First-principles data

With r2SCAN with HSE06 band edges, we obtain for interstitial H in AgCuAl2O4 (P-6m2) (in the growth that favours it most) a formation energy with Fermi level in mid gap of 1.99 eV.

Calculations on Nb on Zr's site in Na2Cu2ZrS4 (C2/m) (in the growth that favours it most) with r2SCAN with HSE06 band edges yield a formation energy with Fermi level at valence band top (charge +1) of 0.42 eV, a formation energy with Fermi level at valence band top (charge 0) of 0.65 eV and a formation energy with Fermi level at valence band top (charge -1) of 1.60 eV.

With DFT-HSE06, we obtain for the (210) surface of rock-salt PbSe (Fm-3m) (ending in half a plane of PbSe over PbSe, from the bulk band edges) an ionization energy of 4.6 eV.

Calculations on CsHgSnS3 (C2/m) with r2SCAN+rVV10 yield a formation energy of -0.7 eV per atom.

With DFT-HSE06, we obtain for a pair made of a P substitutional on Si and an Y substitutional on Hf in HfSiO$_{4}$ (I4$_{1}$/amd) (remark: some electrons of P_Si–Y_Hf(-4) may be the host's own; P_Si–Y_Hf(-4) may not be converged; some electrons of P_Si(-3) may be the host's own) a binding energy (positive if they attract) (P_Si(-3) + Y_Hf(-1) → P_Si–Y_Hf(-4)) of -0.63 eV.

With DFT-r2SCAN, we obtain for the (10-11) surface of Ba6In5N (R-3c) (ending in In over Ba and, on the other side, ending in Ba over In) a mean surface energy of 0.57 J/m² and a mean tensile surface stress averaged over directions of 0.3 N/m.

Calculations on PrCuSb$_{2}$(1 0 0) surface (P4/nmm) (PrCuSb$_{2}$ termination above PrCuSb$_{2}$) with DFT-r2SCAN yield an outer atoms move out from slab middle (Pr) of -0.21 Å and an outer atoms move out from slab middle (Cu) of -0.52 Å.

With r2SCAN with HSE06 band edges, we obtain for a vacant P site in Zn$_{2}$Ge$_{2}$AsP$_{3}$ (C2) (2b position, fractional coordinates 0, 0.76, 0.5) (remark: further charges may be stable) a transition level above valence band (0/-1) of 0.79 eV and a transition level below conduction band (0/-1) of 1.01 eV.